## Al3As6Ga4InP2 (Cm)
PET-OMAD-S (machine-learned potential) results
heat of formation: -0.35 eV per atom

## AgPt (R-3m), under biaxial strain of +1% in the (0001) plane
PET-OMat-S (machine-learned potential) results
cell volume per atom: 16.6 Å³/atom

## Ca2Ti2SnO8 (C2/m), +3% uniaxial strain along [001]
GGA-PBEsol results
energy relative to the unstrained structure: 6.564 meV per atom
uniaxial normal stress (compression negative): 5.560 GPa

## Cu3NbSe4 (I-42m)
PET-OMat-S (machine-learned potential) results
remark: without LO-TO splitting
highest optical phonon frequency at Γ: 281 cm^-1

## Mg3N3P (P6_3/mmc), lattice parameters set to Mg3BN3 values
PET-OMat-S (machine-learned potential) results
elastic modulus C44: 76.86 GPa
Poisson's ratio (Voigt–Reuss–Hill average): 0.341
polycrystalline longitudinal sound velocity: 7.848 km/s
polycrystalline transverse sound velocity: 3.859 km/s
Debye temperature from elastic wave velocities: 553.5 K

## Bi2GaIn (R3m), lattice parameters set to InGaSb2 values
GGA-PBEsol results
computed energy gap: 0.00 eV

## Hg2S5Zn3 (R3m)
DFT-LDA results
direction-averaged hole mass mh (harmonic mean): 0.219 m_e

## BCFeHf (P4/nmm), under biaxial strain of +3% in the (001) plane
PET-OMat-S (machine-learned potential) results
remark: not the ground state
cell volume per atom: 11.1 Å³/atom